Computed values

Task: estimate the hybrid DFT (HSE06) result for C on O's site next to Zr on Hf's site in HfO2 [Pca21] (charge -1, spin 1/2, on the O site with 4 Hf at a mean 2.18 Å, about C1 symmetry, nucleus: O with 3 Hf at 2.14 to 2.22 Å and 1 Zr at 2.27 Å, 2.53 Å from the atom with the most spin) (remark: this charge is never the stable one; the electron may be partly the host's own).
Answer: ¹⁷O isotropic hyperfine coupling constant -25.1 MHz, A$_{dip}$(¹⁷O) (A∥ = A$_{iso}$ + 2A_dip) -8.87 MHz, ¹⁷O quadrupolar coupling constant C$_{Q}$ 1.07 MHz, electric field gradient asymmetry parameter 0.82, spin-up minus spin-down electron count in the atom's Voronoi cell 0.058 electrons and s-projected spin magnetization within the atom's PAW sphere 0.003 electrons

Q: What does transition-state theory on PBEsol with r²SCAN+rVV10's prefactor give for a single Ti adatom on monolayer h-BN under 1.5% of biaxial tension (remark: the same calculation in r2SCAN+rVV10 missed its lab check on barriers; a closer site of lower spin may have been missed)?
A: The rate constant k$_{hop}$(25 °C) per path, easiest direction is 6.6e+07 s⁻¹, the rate constant k$_{hop}$(100 °C) per path, easiest direction is 6.5e+08 s⁻¹, the rate constant k$_{hop}$(250 °C) per path, easiest direction is 9e+09 s⁻¹ and the rate constant k$_{hop}$(400 °C) per path, easiest direction is 3.8e+10 s⁻¹.

Task: estimate the RPBE ΔSCF on r²SCAN+rVV10 geometries result for an N atom (bonded to O and Co, and to 2 Ru of the surface) of intact adsorbed Co(CO)3(NO) on clean Ru(0001) (adsorbed at an areal density of 0.99/nm²) (remark: not checked against measurements; partly dissociated, with a bond stretched by over 18%).
Answer: N 1s CLS with the bare substrate's work function added, vs. gaseous Co(CO)$_{3}$(NO) (N site bonded to O and Co) -4.42 eV

Task: estimate the r²SCAN molecular dynamics result for the recoil ejection of Ir from the surface of bare Ir(111) (kick along the outward normal to the Ir atom, which has 9 Ir-Ir bonds to the surface and is outermost, 0.76 nm² cell at 0 K, one trajectory after a recoil of 9.783 eV).
Answer: ΔPE at 16.89 fs 0.94 eV, ΔPE at 35.63 fs 2.35 eV, ΔPE at 52.81 fs 3.54 eV, ΔPE at 76.56 fs 5.38 eV, ΔPE at 106.38 fs 7.09 eV and ΔPE at 142.19 fs 8.19 eV